DFT results

| Compound | Space group | System | Functional | Remark | Smallest-magnitude principal value of the ¹H hyperfine tensor [MHz] | ¹H A-tensor principal component of second-largest magnitude [MHz] | Strongest principal component of the ¹H hyperfine interaction [MHz] |
|---|---|---|---|---|---|---|---|
| HfZrO4 | Pc | Al on Zr's site next to interstitial H, polar orthorhombic phase, Hf and Zr in alternate (001) planes, charge +1, spin 1/2, about C1 symmetry, nucleus: H with 1 O at 0.98 Å and 1 Hf at 2.46 Å, part of the defect, 3.36 Å from the atom with the most spin | HSE06 | a lower, rearranged state exists | -0.33 | -2.82 | 3.91 |
| monoclinic HfO2 | - | interstitial H adjacent to a substitutional Ta impurity at the Hf site, charge +1, spin 1/2, about C1 symmetry, nucleus: H with 1 O at 0.98 Å and 1 Ta at 2.35 Å, part of the defect, 2.35 Å from the atom with the most spin | HSE06 | this charge is never the stable one | 14.8 | 15.7 | 29.9 |